formula & symmetry & system & theory & remark & result \\
\hline
gas-phase reaction B(OiPr)3 → B(OH)(OiPr)2 + propene & - & - & transition-state theory on r2SCAN-D4//PBE0-D3(BJ) & not checked against measurements & log10 of the first-order rate coefficient at the high-pressure limit, in s⁻¹, at 200 °C -12.5; log10 of the first-order rate coefficient at the high-pressure limit, in s⁻¹, at 300 °C -7.8; log10 of the first-order rate coefficient at the high-pressure limit, in s⁻¹, at 400 °C -4.6 \\
amorphous SiO2 between TiN(001) electrodes with 1.7 more O per nm² & - & O atom (bonded to 2 Si at 1.62 to 1.64 Å with an angle of 142°; 3.5 Å into the amorphous SiO2 from the electrode's outer plane) in a stack & r2SCAN ΔSCF & atoms' shifts narrowly missed their lab check; one small model of the interface; the oxide's binding energies are probably too high & O 1s XPS peak position in binding energy (EF = 0, calibrated to one measured peak) 532.84 eV \\
hydroxylated cubic bixbyite Y₂O₃(111) at a bridging OH coverage of 3.1 per nm² & - & band of the O-H stretch of OH bonded to three Y (6 modes per cell), 1.9 nm² surface cell & r2SCAN+rVV10 & such values missed their lab check in r2SCAN+rVV10 & intensity-weighted harmonic frequency ΣI_iω_i/ΣI_i 3811 cm^-1; ν_anh (Morse estimate) 3624 cm^-1; harmonic wavenumber ν̃ of the deuterated analogue (D instead of H) 2774 cm^-1 \\
4H-CSi & - & (V_Si–O_C) defect complex, polytype 4H, defect charge -2, positions: Si (4-fold C coordination, 1.88-1.89 Å) and C (4-fold Si coordination, 1.88-1.90 Å) & r²SCAN & - & mean QTAIM charge q(Si) of 3 atoms 2.3 Å from the centre of the defect 2.80 e; mean QTAIM charge q(C) of 3 atoms 2.6 Å from the centre of the defect -2.64 e; mean QTAIM charge q(Si) of 5 atoms 3.2 Å from the centre of the defect 2.74 e; mean QTAIM charge q(C) of 2 atoms 3.6 Å from the centre of the defect -2.74 e; mean QTAIM charge q(C) of 2 atoms 3.7 Å from the centre of the defect -2.74 e; mean QTAIM charge q(Si) of 3 atoms 4.0 Å from the centre of the defect 2.75 e \\
pre-reaction complex of the gas-phase ligand exchange SiH₂Cl₂ + Al(C₂H₅)₃ → SiHCl₂CH₂CH₃ + AlH(C₂H₅)₂ & - & singlet state & r2SCAN-D4//ωB97X-D3(BJ) & not checked against measurements & enthalpy relative to the separated reactants at 298 K -24.6 kJ/mol \\
Zr5CuBi3 & P63/mcm & r2SCAN structure & HSE06 + Boltzmann transport with a constant mean free path & not checked against measurements & orbital magnetoresistance with the field perpendicular to the current (three-axis average, field × mean free path = 100 T nm) 3.1 %; orbital magnetoresistance with the field perpendicular to the current (three-axis average, field × mean free path = 1000 T nm) 60 %; longitudinal orbital MR (three-axis average, field × mean free path = 100 T nm) 1.5 %; longitudinal orbital MR (three-axis average, field × mean free path = 1000 T nm) 21 % \\
SiHN(C(CH3)(NCH3))(CH3) adsorbed on Co/Si-terminated CoSi(100) & - & - & r2SCAN+rVV10//rev-vdW-DF2 & the same calculation in rev-vdW-DF2 missed its lab check; the slab's lower magnetic state isn't used & formation energy ΔEf with respect to gaseous CH₄, NH₃, SiH₄ and H₂ 2.48 eV \\
non-crystalline SiO₂ with 4.1 surface OH groups per square nanometer & - & MoO2Cl2 adsorbed on a full inhibitor layer of butanoic acid (bound by nPrCOOH + OH* → C4H7O2* + H2O; 3.4 per nm²), surface cell area 1.45 nm² & r2SCAN+rVV10 & one patch of a glass that a learned potential made; the slab has a lower form & d(Mo_mol···O_inh), shortest 2.34 Å; vertical distance of the precursor's Mo above the undisturbed layer's highest heavy atom -1.9 Å; net Bader charge on the adsorbed molecule -0.05 e \\
reaction WBr5(g) + 9 SiH3Cl(g) → WSi2(s) + 5/2 SiBr2(g) + 9/2 SiCl2(g) + 27/2 H2(g) & - & - & r2SCAN+rVV10//rev-vdW-DF2 & this method missed its lab check, putting depositions too far uphill & ΔE_rxn (electronic) 7.28 eV; reaction free energy at 200 °C with each gas at 1 bar 0.39 eV; reaction free energy at 300 °C with each gas at 1 bar -0.88 eV; reaction free energy at 400 °C with each gas at 1 bar -2.17 eV \\
clean Si(001)-2×1 & - & band of the symmetric Si-Cl stretch of Cl bonded to Si (one mode per cell) at the reacting site after the step SiH2Cl2(g) → SiHCl2* + H* (at the two atoms of one dimer (bare Ge and bare Ge)), 2.4 nm² cell & rev-vdW-DF2 & not checked against measurements; the product may have lower forms & out-of-plane IR intensity per cell 39 km/mol \\
aqueous [Zn(C3H2O4)(H2O)4] & - & octahedral, singlet, ligand bound by 2 carboxyl O; ligand, in any protonation state: malonate & B3LYP-D4/C-PCM with no outer waters & - & harmonic frequency of the highest-energy normal mode 3830 cm^-1 \\
Si-Si bond cleavage in Si(SiH₃)₂(OH)-SiH₃ (a cluster model of silicon) by OH⁻ in aqueous solution & - & 1 further explicit water, etchant at 1 mol/L, associative path & LC-ωPBE-D3(BJ)/SMD//B3LYP-D4 & this method missed its lab check; with so few waters the separated reactants lie too high, so the etchant seems too reactive & free energy of the pre-reaction complex with respect to the isolated reactants at 25 °C -33.3 kJ/mol; G_rel of the Si–O bond-forming, H-transfer transition state TS1 (25 °C, zero at separated reactants) 26.3 kJ/mol; ΔG for forming the first intermediate, an adduct, from the separate reactants at 25 °C -6.6 kJ/mol; Gibbs free energy of TS2 (Si–Si bond cleavage) relative to the separated reactants at 25 °C 14.6 kJ/mol; ΔG(IM2) relative to isolated reactants (bond cleaved, new group on central atom, T = 25 °C) -5.1 kJ/mol; ΔG‡ for H transfer via TS3 measured from the separated reactants at 25 °C 1.1 kJ/mol \\